Relaxed structures from a DFT study of the reaction Si2Cl6* → SiCl2SiCl3* + Cl* on Si-terminated CoSi2(111) precovered with 5.4 CH2CHCH2 per nm²

They can include metastable forms and reference structures, such as a clean host or a free molecule. Learned potentials proposed many of the starting structures, and made any amorphous part.

A slab (C18Co36H30Si72), relaxed in rev-vdW-DF2 with the first 54 atoms held:
156
Lattice="11.3475 0 0 -5.6737 9.8272 0 0 0 32.5" pbc="T T F"
Si 0 2.184 6
Si 3.783 2.184 6
Si 7.565 2.184 6
Si -1.891 5.46 6
Si 1.891 5.46 6
Si 5.674 5.46 6
Si -3.782 8.735 6
Si 0 8.735 6
Si 3.783 8.735 6
Co 1.891 1.092 6.772
Co 5.674 1.092 6.772
Co 9.456 1.092 6.772
Co 0 4.368 6.772
Co 3.783 4.368 6.772
Co 7.565 4.368 6.772
Co -1.891 7.643 6.772
Co 1.891 7.643 6.772
Co 5.674 7.643 6.772
Si 0 0 7.544
Si 3.783 0 7.544
Si 7.565 0 7.544
Si -1.891 3.276 7.544
Si 1.891 3.276 7.544
Si 5.674 3.276 7.544
Si -3.783 6.552 7.544
Si 0 6.552 7.544
Si 3.783 6.552 7.544
Si 1.891 1.092 9.088
Si 5.674 1.092 9.088
Si 9.456 1.092 9.088
Si 0 4.368 9.088
Si 3.783 4.368 9.088
Si 7.565 4.368 9.088
Si -1.891 7.643 9.088
Si 1.891 7.643 9.088
Si 5.674 7.643 9.088
Co 0 0 9.861
Co 3.783 0 9.861
Co 7.565 0 9.861
Co -1.891 3.276 9.861
Co 1.891 3.276 9.861
Co 5.674 3.276 9.861
Co -3.783 6.552 9.861
Co 0 6.552 9.861
Co 3.783 6.552 9.861
Si 0 2.184 10.633
Si 3.783 2.184 10.633
Si 7.565 2.184 10.633
Si -1.891 5.46 10.633
Si 1.891 5.46 10.633
Si 5.674 5.46 10.633
Si -3.782 8.735 10.633
Si 0 8.735 10.633
Si 3.783 8.735 10.633
Si 0.019 0.038 12.141
Si 3.801 0.043 12.15
Si 7.577 0.044 12.147
Si -1.893 3.278 12.148
Si 0.016 6.548 12.122
Si -3.765 6.555 12.131
Si 3.799 6.564 12.131
Si 1.923 3.282 12.157
Si 5.685 3.27 12.155
Co 0.015 8.768 12.918
Co 0.015 2.219 13.03
Co -1.88 5.487 13.018
Co 1.912 5.5 13.009
Co 5.686 5.483 13.022
Co -3.763 8.779 12.984
Co 3.798 8.787 12.993
Co 3.808 2.196 13.083
Co 7.553 2.202 13.09
Si 0.009 4.394 13.533
Si -1.863 7.669 13.485
Si 1.89 7.68 13.489
Si 5.695 7.67 13.487
Si 1.899 1.095 13.598
Si 9.456 1.116 13.572
Si 3.791 4.385 13.566
Si 7.581 4.382 13.556
Si 5.681 1.04 13.675
Si -3.732 7.938 15.216
Si 3.837 7.945 15.192
Si 0.035 8.082 15.233
Si -0.034 1.382 15.278
Si -1.871 4.678 15.307
Si 1.869 4.733 15.253
Si 5.701 4.67 15.279
Si 3.801 1.438 15.351
Si 7.545 1.399 15.392
Co 0.017 3.559 15.625
Co 5.736 6.829 15.555
Co -1.805 6.856 15.556
Co 1.911 6.896 15.581
Co 1.884 0.29 15.744
Co 9.445 0.261 15.664
Co 3.756 3.64 15.715
Co 7.598 3.575 15.658
Co 5.633 0.372 16.017
Si 1.876 2.514 16.471
Si 0.033 5.78 16.623
Si 7.614 5.771 16.611
Si 3.828 5.881 16.561
Si -1.937 8.95 16.6
Si 1.941 8.974 16.629
Si 5.662 8.954 16.567
Si 9.476 2.462 16.654
Si 5.666 2.627 16.683
C -0.156 9.815 18.086
H 1.338 4.861 18.448
H -2.174 5.702 18.386
C -1.369 8.956 18.402
C 1.232 9.287 18.395
H 5.36 0.961 18.537
H -0.353 2.401 18.499
C -1.445 2.585 18.54
H 5.887 4.161 18.476
C 0.64 5.717 18.495
C -3.219 6.051 18.474
H 1.26 6.628 18.5
C 5.62 3.095 18.553
C 4.159 6.393 18.585
H -3.151 7.143 18.595
C 5.539 8.518 18.564
C 4.322 7.794 18.747
H -1.115 7.946 18.74
H 6.457 7.952 18.738
H 7.503 0.266 18.843
H -1.564 3.634 18.846
H 5.056 5.807 18.804
H 3.484 3.492 18.871
H 3.417 8.383 18.911
H 5.566 9.51 19.032
H 6.456 2.603 19.078
H 3.257 5.986 19.06
H 1.234 8.432 19.091
H -2.05 9.436 19.122
H 9.409 0.6 19.308
C 4.34 2.959 19.3
C 9.302 1.663 19.535
H 7.594 4.332 19.717
C 7.543 5.421 19.683
C -0.13 5.662 19.769
H -0.791 6.505 19.997
C 4.159 2.25 20.422
H 0.638 3.834 20.538
C 8.704 2 20.686
C -0.012 4.701 20.692
C 7.039 6.061 20.746
H 6.98 7.151 20.795
H 4.975 1.691 20.887
H 3.185 2.207 20.914
H 8.6 3.039 21.002
H 8.318 1.235 21.364
H -0.569 4.741 21.629
H 6.662 5.509 21.61
